[HSE06] c-BN, boron-site chromium (Cr_B), charge 0, spin 3/2, about C2v symmetry, nucleus: N with 4 B at 1.53 to 1.57 Å, 3.99 Å from the atom with the most spin, mean of 2 alike: ¹⁴N isotropic hyperfine coupling constant = 1.96 MHz, ¹⁴N dipolar HFCC A_dip (A∥ = A_iso + 2A_dip) = 0.25 MHz, ¹⁴N NQCC = -0.58 MHz, η = 0.06, net spin within the atom's Voronoi cell = 0.010 electrons, net s-electron spin within the atom's projector augmented-wave sphere = 0.002 electrons
[PBEsol on HSE06 geometries] wurtzite AlN, aluminum-site beryllium neighboring aluminum-site hafnium (Be_Al–Hf_Al), charge -1, spin 1/2, about C1 symmetry, nucleus: N with 4 Al at 1.87 to 1.90 Å, 3.5 Å from the atom with the most spin: ¹⁴N isotropic hyperfine coupling constant = 21.3 MHz, ¹⁴N dipolar HFCC A_dip (A∥ = A_iso + 2A_dip) = 0.99 MHz, ¹⁴N NQCC = -0.05 MHz, net spin within the atom's Voronoi cell = 0.033 electrons
[r2SCAN on HSE06 geometries] beta-Si3N4, interstitial rhodium atom (Rh_i), charge +2, spin 1/2, about Ci symmetry, nucleus: N with 3 Si at 1.78 to 1.80 Å and 1 Rh at 2.29 Å, 2.29 Å from the atom with the most spin, mean of 2 alike, the lower in isotropic coupling's size of 2 such (remark: in a test radical the isotropic part was over 25% off the all-electron value): ¹⁴N isotropic hyperfine coupling constant = 3.07 MHz, ¹⁴N dipolar HFCC A_dip (A∥ = A_iso + 2A_dip) = 0.44 MHz
[r2SCAN on HSE06 geometries] α-GaN, gallium-site aluminum neighboring gallium-site beryllium (Al_Ga–Be_Ga), charge 0, spin 1/2, about Cs symmetry, nucleus: N with 4 Ga at 1.95 Å, 2.99 Å from the atom with the most spin, mean of 2 alike (remark: in a test radical the isotropic part was over 25% off the all-electron value): ¹⁴N isotropic hyperfine coupling constant = 4.60 MHz, ¹⁴N dipolar HFCC A_dip (A∥ = A_iso + 2A_dip) = 2.79 MHz